DFT results

| Formula | Symmetry | Case | Method | Remark | Result |
|---|---|---|---|---|---|
| CoSi2 (cobalt disilicide) | Fm-3m, no. 225 | suspended (100)-oriented film, 0.71 nm in thickness,, conduction along [011] at 300 K, decomposed by atomic-sphere projection, ordered array of 7.1 oxygen adatoms per nm² on the upper face of 5 atomic layers ending in silicon on both sides | r2SCAN meta-GGA | - | G_ads/G_total (ballistic, adsorbed O) 5.1 %; fraction of the ballistic conductance carried by layer 1 from the top (Si) 11.6 %; fraction of the ballistic conductance carried by layer 2 from the top (Co) 28.8 %; fraction of the ballistic conductance carried by layer 3 from the top (Si) 5.6 %; fraction of the ballistic conductance carried by layer 4 from the top (Co) 31.2 %; fraction of the ballistic conductance carried by layer 5 from the top (Si) 17.7 % |
| amorphous indium-zinc oxide (5:1 In:Zn) | - | O atom (bonded to 4 In and 1 Zn; 3.44 Å from the defect) at an O vacancy holding two H (charge +2; as one H on metal and a hydroxyl; the missing O was bonded to 4 In and 1 Zn; nearest metals Zn at 2.0 Å, In at 2.3 Å, In at 2.6 Å, In at 2.7 Å and In at 2.8 Å) | r2SCAN meta-GGA | such values missed their lab check; a learned potential made the glass | C_Q(¹⁷O) -2.07 MHz; electric-field-gradient (EFG) asymmetry η 0.64 |
| reaction Co(iPr-amd)2(g) + Al(CH3)3(g) → CoAl(s) + 2 CH3CN(g) + 13/2 C2H4(g) + 2 HCN(g) + 9/2 H2(g) | - | iPr-amd: N,N'-diisopropylacetamidinate | optB88-vdW//rev-vdW-DF2 | this method missed its lab check, putting depositions too far uphill | reaction energy from total electronic energies 9.91 eV; Gibbs free energy of reaction at 200 °C and 1 bar partial pressure of each gas -0.79 eV; Gibbs free energy of reaction at 300 °C and 1 bar partial pressure of each gas -2.68 eV; Gibbs free energy of reaction at 400 °C and 1 bar partial pressure of each gas -4.56 eV |
| an O vacancy near the interface of amorphous HfO2 on amorphous InGaZnO4 | - | 2.8 Å into the amorphous InGaZnO4 from interface 2, at a site bonded to 1 Ga + 2 In + 1 Zn | HSE06 hybrid DFT | one site in one model; one charge is only metastable; the glass itself may hold the carrier; the defect moves or rebonds away from this site; not converged with the cell's size; a lower structure may be missing; this method missed its lab check | E(+2/0) − EV, with EV of amorphous InGaZnO4 3.16 eV; (+2/0) charge transition level below the CBM of amorphous InGaZnO4 -0.53 eV; E(+2/0) − EV, with EV of amorphous HfO2 2.62 eV; (+2/0) charge transition level below the CBM of amorphous HfO2 2.94 eV |
| Si (silicon) | - | gold at a substitutional site, most stable geometry for each charge state | HSE06 hybrid DFT | the spin is unsure | formation enthalpy change ΔHf of the defect (q = -1, EF = E_VBM) at -1.5% hydrostatic volumetric strain 18 meV; formation enthalpy change ΔHf of the defect (q = -1, EF = E_VBM) at +1.5% hydrostatic volumetric strain -20 meV; change in defect formation energy at -2% biaxial strain in the (001) plane, most favorable orientation, charge state -1, Fermi level at the VBM -252 meV; change in defect formation energy at +2% biaxial strain in the (001) plane, most favorable orientation, charge state -1, Fermi level at the VBM -517 meV; strain-induced shift in formation energy for the lowest-energy defect orientation, uniaxial stress along [110], -1% strain, q = -1, EF = E_VBM -124 meV; strain-induced shift in formation energy for the lowest-energy defect orientation, uniaxial stress along [110], +1% strain, q = -1, EF = E_VBM -122 meV |
| aluminum diffusing along a symmetric Σ3 (111)[1-10] tilt boundary in FCC copper | - | - | DFT (PBEsol) | the same calculation in r2SCAN missed its lab check | energy of the segregated solute minus that at its most stable site in bulk Cu 0.00 eV |
| bare C54-TiSi2(001) | - | C atom (in C2H6Ga; bonded to 3 H and Ga, and to Ti of the surface; one of 2 alike) of reacted GaMe3 (split into C2H6Ga (on Si and Ti) and CH3 (on Si and Ti)), coverage 0.64 per nm² | PBEsol ΔSCF on r²SCAN+rVV10 geometries | not checked against measurements; the thin slab distorts; the surface is metastable, as it has a lower form; other products may be lower | C 1s binding energy shift with respect to C bound to 3 H and one Ga in gaseous trimethylgallium after addition of the adsorbate-free substrate's work function -1.33 eV |
| (di-sec-butylamino)silane adsorbed on α-cristobalite SiO2(101) with 4.9 single silanols per nm² | - | non-dissociative adsorption, θ = 0.61 nm⁻² | r²SCAN+rVV10 | this method missed its lab check | binding energy to the surface (negative if bound) -0.76 eV |